When Ni2Si (010) (Pmmn) (7.5 Å film) is calculated with HSEsol (remark: doubtful: it includes the strain energy of another functional's geometry), the E_surf is 2.34 J m-2.
When MoNb (100) (P4/nmm) (4.5 Å film) is calculated with PET-OMAD-S (machine-learned potential), the E_surf is 2.55 J m-2.
We ran DFT-HSE06 on the (010) surface of CoSi (P21/c) (8.7 Å film) (remark: doubtful: it includes the strain energy of another functional's geometry) and found that its E_surf is 2.35 J m-2.
When the (001) surface of Pt8PdAl2 (C2/m) (11.9 Å film) is calculated with vdW-DF3-opt2 (remark: doubtful: it includes the strain energy of another functional's geometry), the E_surf is 2.12 J m-2.
When Cs3H2F (001) (Immm) (13.0 Å film) is calculated with SCAN+rVV10 (remark: doubtful: it includes the strain energy of another functional's geometry), the E_surf is 0.27 J m-2.
We ran DFT-PBEsol on the (10-10) surface of Ca2Pd6Ge3 (P-62m) (6.3 Å film) and found that its E_surf is 1.09 J m-2.
When the (110) surface of W3Mo2Ni (Amm2) (7.8 Å film) is calculated with DFT-r2SCAN, the E_surf is 3.17 J m-2.
We ran Stillinger-Weber (force field) on Zn3CdS2Se2 (010) (Cm) (9.9 Å film) and found that its E_surf is 0.98 J m-2.